LAK on r²SCAN geometries run on low-density a-InGaZnO4 (ρ = 5.53 g/cm³), O atom (bonded to 3 In and 1 Ga; 3.90 Å from the defect) at an O vacancy (charge +2; the missing O was bonded to 3 In and 1 Ga; nearest metals Ga at 2.1 Å, In at 2.3 Å, In at 2.6 Å, In at 2.6 Å and Ga at 3.3 Å) (remark: such values missed their lab check; a learned potential made the glass; includes a lasting rearrangement of the glass; the sign means little, as η is near 1) finished: nuclear quadrupole coupling constant C_Q of ¹⁷O = -2.00 MHz
RPBE ΔSCF on r²SCAN+rVV10 geometries run on clean Rh(111), B atom (bonded to 3 Cl, and to Rh of the surface) of intact adsorbed BCl3, coverage 1.01 per nm² (remark: not checked against measurements; at best metastable, as a reacted form is lower) finished: B 1s chemical shift from boron bonded to 3 Cl in the free BCl3 molecule, vacuum-referenced by adding the adsorbate-free surface's work function = -3.81 eV
HSE06+rVV10 on r²SCAN+rVV10 geometries run on one Ru atom on free-standing monolayer 1H-MoS2 with O substituting both S atoms of one column, where it lands, in a periodic sheet of 81 atoms finished: ε_HOMO relative to E_vac on the atom's side = -5.35 eV, lowest unoccupied level relative to vacuum on the atom side = -4.11 eV
RPBE//r²SCAN+rVV10 run on bare Ru(0001), inhibitor layer of trimethylamine (bound by NMe3 → C3H8N* + ½ H2), 1.57 nm² cell (remark: r2SCAN+rVV10 missed its lab check on layers' densities and losses; its electronic state is in doubt) finished: incremental reaction energy per molecule from 3.2 to 3.8 molecules per nm² = 2.16 eV
ωB97M-V/SMD//B3LYP-D4 run on second transition state in the aqueous cleavage of the Si-O bond of Si(OH)2-O in the ring Si(OH)2O(Si(OH)2O) (a cluster model of strained SiO2) by HF, 3 further explicit waters, etchant at 1 mol/L, associative path; at this point: Si-O breaks and H transfer finished: Si–O(leaving group) Wiberg bond index = 0.35, IAO net charge q(Si) of the central atom = 1.95 e, intrinsic atomic orbital (IAO) charge of the departing oxygen = -0.93 e
PBEsol (partly with r²SCAN force constants) + T-matrix and Boltzmann transport run on AlN, arsenic at the aluminum position (As_Al), neutral, 1e20 defects/cm³, 300 K, relaxation-time approximation (remark: the same calculation in r2SCAN missed its lab check) finished: frequency up to which the spectral thermal conductivity integrates to 50% of κ_lat = 5.5 THz, phonon mean free path (MFP) at which cumulative κ reaches 50% of the total = 57 nm
B3LYP-D4/C-PCM run on intermediate that forms when the F⁻ ion cleaves the Si–O bond of an aqueous Si(OH)3-OSi(OH)3 cluster representing SiO2, 2 further explicit waters, etchant at 1 mol/L, associative path; at this point: adduct finished: Si-O bond distance (bond to the leaving group) = 1.714 Å, Si–F bond distance (new bond) = 1.755 Å, entering group–reaction centre–leaving group bond angle = 178 degrees
r²SCAN+rVV10//rev-vdW-DF2 run on WO(OH)Cl2 adsorbed on Si-terminated tetragonal WSi2(112) (remark: the same calculation in rev-vdW-DF2 missed its lab check; the surface itself rearranges) finished: formation energy taking W(s), HCl(g), H2O(g) and H2(g) as the reference states = -3.57 eV
PBEsol ΔSCF on r²SCAN+rVV10 geometries run on hydroxyl-covered anatase TiO2(001) with a terminal OH density of 4.7 × 10¹⁴ cm⁻², C atom (in C6H6N; bonded to H and 2 C; one of 5 alike) of the adsorbed product of the step OH* + aniline → NHPh* + H2O, coverage 0.78 per nm² (remark: not checked against measurements; the real surface's full reconstruction is left out; the product may have lower forms) finished: core-level C 1s binding-energy shift (relative to C bonded to H and 2 C in gaseous aniline, 1.39 and 1.40 Å from its heavy neighbours) = -0.64 eV
PBEsol run on w-AlN:La with La at 8.33% of cation sites, (0001) film at +2% biaxial strain, one quasi-random Al44La4N48 cell, lowest unconstrained path found for polarization reversal in 48 formula units (remark: not checked against measurements) finished: ΔE_sw (switching barrier) = 58.4 meV per formula unit
RPBE//rev-vdW-DF2 run on SiH2Cl2 adsorbed on Si-terminated C54-TiSi2(111) precovered with 8.8 Si per nm², 1.36 nm² cell (remark: the same calculation in rev-vdW-DF2 missed its lab check on clean surfaces) finished: adsorption energy (negative values indicate binding) = 0.21 eV
ωB97M-V//r²SCAN+rVV10 run on otherwise hydrogen-covered (0001) face of 4H-SiC with bilayer steps, reaction N2(g) → N2* (addition to dangling bonds; one N atom bonds to each site) at an atom of a step's edge and a top atom bonded to it (bare C and bare Si), 2.62 nm² cell (remark: r2SCAN+rVV10 missed its lab check on barriers) finished: transition-state energy relative to the adsorbed state = 1.55 eV, transition-state energy relative to the separated reactants = 1.30 eV, barrier for the reverse reaction = 0.21 eV, maximum uphill energy along the reaction pathway, from any state to any later one = 1.55 eV